DFT results

## GaAlAsP (space group I212121)
MPB, on r2SCAN with the gap of HSE06 results
least pitch of two waveguides at 1550 nm: 1238 nm

## lanthanum orthoantimonate (space group P21/c, #14)
r²SCAN results
lattice thermal conductivity in its best direction at 300 K by the Boltzmann equation in r2SCAN: 5.27 W/(m K)

## calcium orthostannate (space group Pbam, #55), temperature: 300, grain: 20, mass of: Sn, mass: 195.1
Boltzmann equation in r2SCAN, with Sn's mass set to 195.1 results
mean lattice thermal conductivity at 300 K by the Boltzmann equation in r2SCAN, with one element's mass changed: 10.89 W/(m K)
lattice thermal conductivity in its best direction at 300 K by the Boltzmann equation in r2SCAN, with one element's mass changed: 16.86 W/(m K)
lattice thermal conductivity in its worst direction at 300 K by the Boltzmann equation in r2SCAN, with one element's mass changed: 7.79 W/(m K)
ratio of the best direction's lattice thermal conductivity to the worst's at 300 K by the Boltzmann equation in r2SCAN, with one element's mass changed: 2.16
mean lattice thermal conductivity with one isotope of each element at 300 K by the Boltzmann equation in r2SCAN, with one element's mass changed: 11.15 W/(m K)
mean width of the phonons, as a share of their frequency, at 300 K by the Boltzmann equation in r2SCAN, with one element's mass changed: 1.45 %

## GeSbTe3 (space group R-3)
HSE06 results
calculated least direct gap: 0.54 eV

## Cu5Ca (space group P6/mmm, #191)
PBEsol results
resistivity at 300 K: 5.3 μΩ cm

## Sn2Ag3Si3P6 (space group I-43m, #217)
r²SCAN results
formation energy: -0.17 eV/atom

## MoTm2O6 (space group C2/c, #15)
HSE06 results
formation energy: -3.04 eV/atom

## Cu17Pu2 (space group R-3m, #166)
r2SCAN, from the optical spectrum results
plasma energy of the free electrons: 3.41 eV